First-principles data

Na adatom on freestanding N-doped divacancy graphene with 4 N atoms substituted at the vacancy edge / r2SCAN+rVV10 (remark: this method missed its lab check) / binding energy (at its deepest site, against the free atom, positive if bound) 3.61 eV / energy relative to the free atom (at the transition state for passing through) -2.60 eV / energy relative to bulk Na (at its deepest site) -2.47 eV / energy relative to bulk Na (at the transition state for passing through) -1.46 eV / energy relative to an adatom on the pristine sheet (at its deepest site) -2.68 eV / energy relative to an adatom on the pristine sheet (at the transition state for passing through) -1.67 eV
Al in Fm-3m, N-N pair (interstitial N), 108-site supercell, 2.84 Å apart, sharing 1 host neighbour, each N beside 4 Al / PBEsol on rescaled r2SCAN geometries (remark: not checked against measurements; takes r2SCAN's k-mesh correction, which is too large for this functional; the interaction reaches far, so further shells and periodic images may matter) / binding energy (positive if they attract) 0.316 eV
one Ta atom on free-standing single-layer 1T-PtSe2 with one Pt atom removed / r2SCAN+rVV10 (remark: this method missed its lab check; the atom pulls one of the sheet's from its place; a much deeper state that heals the lattice may be missing) / binding energy (at its deepest site, against the free atom, positive if bound) 12.33 eV / energy relative to bulk Ta (at its deepest site) -4.02 eV
Ir in Fm-3m, Al_Ir + H_i defect complex, 108-site cell, d_pair = 1.83 Å, 3 host neighbors in common, CN(H–Ir) = 3 / DFT (r2SCAN) (remark: not checked against measurements) / binding energy (positive if they attract) -0.033 eV
single Au atom on freestanding 1H-MoS2 monolayer with two adjacent S vacancies in the top S layer / rev-vdW-DF2 on r2SCAN+rVV10 geometries (remark: the same calculation in r2SCAN+rVV10 missed its lab check) / binding energy (at its deepest site, against the free atom, positive if bound) 3.02 eV / energy relative to the free atom (at the transition state for passing through) 1.99 eV / energy relative to an adatom on the pristine sheet (at its deepest site) -2.12 eV / energy relative to an adatom on the pristine sheet (at the transition state for passing through) 2.89 eV
Cu in Fm-3m, C-N interstitial pair, 108-site cell, pair separation 2.81 Å, 2 common host neighbours, C with 6 and N with 6 Cu neighbours / PBEsol on rescaled r2SCAN geometries (remark: not checked against measurements) / binding energy (positive if they attract) -0.344 eV
Cr adatom on freestanding pristine h-BN monolayer, biaxially stretched by 6% / r2SCAN+rVV10 (remark: this method missed its lab check) / binding energy (at its deepest site, against the free atom, positive if bound) 0.34 eV / energy relative to the free atom (at the transition state for passing through) 3.70 eV / energy relative to bulk Cr (at its deepest site) 3.41 eV / energy relative to bulk Cr (at the transition state for passing through) 7.45 eV
one Mg atom on free-standing graphene with a six-atom hole (one ring) / HSE06+rVV10 on r2SCAN+rVV10 geometries (remark: the same calculation in r2SCAN+rVV10 missed its lab check) / binding energy (at its deepest site, against the free atom, positive if bound) 4.62 eV / energy relative to an adatom on the pristine sheet (at its deepest site) -4.45 eV